Task: estimate the PBEsol result for Ga2S2Te (I41md, tetragonal).
Answer: bulk modulus B0 28 GPa

Task: estimate the PBEsol result for HfTaSi (P4/mbm).
Answer: bulk modulus B0 183 GPa

Q: What does SevenNet-0 (machine-learned potential) give for CaLa2RhS5O (P1, triclinic)?
A: The bulk modulus B0 is 59 GPa.

Q: What does PET-OMat-S+D3(BJ) (machine-learned potential) give for Mg5BeS3Te3 (Cm, monoclinic)?
A: The bulk modulus B0 is 46 GPa.

Task: estimate the PBEsol result for RhPtAl2 (P4/mmm, tetragonal).
Answer: bulk modulus B0 210 GPa

Task: estimate the PET-OMAD-S (machine-learned potential) result for CaLaPtSi (Pm, monoclinic).
Answer: bulk modulus B0 67 GPa

Task: estimate the PBEsol result for CaMg2CdSe4 (I4/mmm, tetragonal).
Answer: bulk modulus B0 62 GPa

Q: What does r2SCAN+D3(BJ) give for SrTl2O2 (R-3m)?
A: The bulk modulus B0 is 39 GPa.

Q: What does rVV10 give for NaTaBr6 (C2/m)?
A: The bulk modulus B0 is 15 GPa.

Task: estimate the HSE12s result for Ca2PtAl3 (R-3m).
Answer: bulk modulus B0 79 GPa

Q: What does r2SCAN give for CoAg2Cu3 (P-3m1)?
A: The bulk modulus B0 is 138 GPa.

Q: What does PBEsol give for NbPt2 (I4/mmm)?
A: The bulk modulus B0 is 263 GPa.

Q: What does PBEsol give for MgZrPdZn (F-43m, cubic)?
A: The bulk modulus B0 is 114 GPa.

Task: estimate the Hartree-Fock result for NaAg3ZrSe4 (P-43m).
Answer: bulk modulus B0 15 GPa

Task: estimate the PBEsol result for Ta4WMo (P4/mmm, tetragonal).
Answer: bulk modulus B0 233 GPa

Task: estimate the r2SCAN result for SrAgO2 (C2/m).
Answer: bulk modulus B0 92 GPa